Simulation summary

Ce-doped α-Ga2O3 (space group R-3c), 1.56% Ce on the Ga sublattice, 6.5×10²⁰ cm⁻³ (periodic dopants in charge state q = 0, undoped lattice parameters from r2SCAN, w/o SOC) was studied in LAK on r2SCAN geometries (remark: not checked against measurements; dopant states pin the Fermi level, so the carrier count is an estimate), where its impurity potential seen by electrons 1.04 eV from EC at a crystal momentum transfer of 0.59 Å⁻¹ (rms matrix element × V_cell) equals 36 eV Å³. Within harmonic transition-state theory on RPBE//rev-vdW-DF2, the reaction Zr(cyclo[CCHCHCHCH])(Cp)* → Zr(Cp)* + cyclo[CCHCHCHCH]* on Al-terminated D023-ZrAl3(110) (remark: an adsorbate's ring lies on the surface, and has nearly left its metal) is found to have a log10(k1/s⁻¹), forward step, T = 200 °C of 5.2, a log10(k1/s⁻¹), forward step, T = 300 °C of 6.6 and a log10(k1/s⁻¹), forward step, T = 400 °C of 7.6. Within r2SCAN+rVV10, a lone Mo adatom on 1.5% biaxially compressed Ag(111) (remark: this method missed its lab check on metal adatoms) is found to have an Eb of the adatom relative to the free atom (negative = bound) of -1.891 eV. the reaction Ir(CH2CHCHCH2)Cp(g) → Ir(s) + 9/2 C2H2(g) + H2(g) was studied in RPBE//rev-vdW-DF2 (remark: this method missed its lab check, putting depositions too far uphill), where its electronic reaction energy ΔEr equals 8.19 eV, its reaction free energy at 200 °C with each gas at 1 bar equals 4.14 eV, its reaction free energy at 300 °C with each gas at 1 bar equals 3.41 eV and its reaction free energy at 400 °C with each gas at 1 bar equals 2.68 eV. Within r2SCAN+rVV10 on rescaled rev-vdW-DF2 geometries, outward C diffusion at W(100) (carbon at 1.2 atoms per nm², moving from its lowest energy minimum at depths of 2.15 to 4.3 Å to its lowest at depths up to 2.15 Å) (remark: not checked against measurements; not the effective barrier, as the route passes a lower minimum that would trap the atom) is found to have an ETS − EIS without zero-point energy of 1.87 eV. Within r2SCAN meta-GGA, B substituting for Si at the Σ9 (221)[1-10] symmetric tilt grain boundary in diamond-cubic Si (substituting on the most compressed Si site, charge 0, one solute atom per 1.33 nm²) (remark: not checked against measurements; its zero is rough, as the thin grains aren't like the bulk; a carrier is delocalized, so it depends on the cell's size) is found to have a solute binding energy relative to a substitutional site in bulk Si, negative if bound of -0.19 eV. Ti diffusion along the Σ5 (001) twist grain boundary in bcc Mo was studied in r2SCAN meta-GGA (remark: this method missed its lab check), where its energy of substitutional Ti relative to the lowest-energy Ti configuration there equals 0.00 eV, its relative stability of the Ti_Mo–V_Mo pair (energy above the most stable Ti state there) equals 1.33 eV and its energy of the Ti interstitial/interstitialcy relative to the lowest-energy Ti configuration there equals 1.97 eV. interstitially incorporated H close to where the HfO2/SiO2 stack meets a strained Si0.75Ge0.25(001) layer pseudomorphic to Si (3.7 Å into the Si0.75Ge0.25 from interface 1, the upper (001) face of Si0.75Ge0.25 against SiO2, bonded to 2 Si at charge +1, bonded to 1 Si at charge -1) was studied in r2SCAN meta-GGA (remark: one site in one model; the same calculation in HSE06 missed its lab check), where its +1/0 CTL relative to the Si0.75Ge0.25 VBM equals 0.26 eV and its 0/-1 CTL relative to the Si0.75Ge0.25 VBM equals 0.44 eV. The band of the rock of CH3 bonded to N (the highest in wavenumber of 3 such; one mode per cell) at the reacting site after the step SiMe3(NMe2) → SiMe3* + NMe2* on bare (111)-oriented Rh (1.0 nm² surface cell) was studied in rev-vdW-DF2 (remark: such values missed their lab check in r2SCAN+rVV10; the product may have lower forms), where its ω_harm equals 1162 cm^-1. A defect pair of indium replacing gallium and beryllium replacing gallium in β-gallium oxide (charge +1, spin 1, on the Ga site with 4 O at a mean 1.84 Å and the Ga site with 6 O at a mean 2.00 Å, about C1 symmetry, nucleus: Ga with 4 O at 1.82 to 1.93 Å, 3.2 Å from the atom with the most spin) was studied in DD-PBE0 on HSE06 geometries (remark: the sign means little, as η is near 1), where its nuclear quadrupole coupling constant (NQCC) of gallium-69 equals 30.5 MHz. A Ga atom (neighbours O at 1.86, 1.87 and 1.90 Å; H at 1.56 Å; nearest metal Ga at 2.99 Å; 1.56 Å from the defect) at interstitial H (charge -1; as H on metal; nearest metals Ga at 1.6 Å, Zn at 2.2 Å, Zn at 2.6 Å, Ga at 3.1 Å and Ga at 3.2 Å) in amorphous In-Ga-Zn oxide (In:Ga:Zn = 1:2:1) was studied in HSE06 ΔSCF on r2SCAN geometries (remark: not checked against measurements; a learned potential made the glass; usually not the lowest form at this charge; includes a lasting rearrangement of the glass; without the cell's charged background, about 0.2 eV higher per unit of positive charge), where its Ga 2p binding energy relative to the average for gallium in the defect-free film equals -0.21 eV. the gas-phase reaction Sn(CH3O)3(CH3) + CH3OH → Sn(CH3O)4 + CH4 was studied in transition-state theory with Eckart tunneling on PW6B95-D3(BJ)//ωB97X-D3(BJ) (remark: the same calculation in ωB97M-V missed its lab check on rates), where its log10 k at 100 °C (high-pressure limit, k in cm³ molecule⁻¹ s⁻¹) equals -31.6, its log10 k at 200 °C (high-pressure limit, k in cm³ molecule⁻¹ s⁻¹) equals -28.1, its log10 k at 300 °C (high-pressure limit, k in cm³ molecule⁻¹ s⁻¹) equals -25.7 and its log10 k at 400 °C (high-pressure limit, k in cm³ molecule⁻¹ s⁻¹) equals -24.0.